DFT results

GLLB-SC gives a sheet of GeBiSbSe4 (remark: doubtful) a directional harmonic mean hole mass ⟨1/mh*⟩⁻¹ of 0.600 m₀.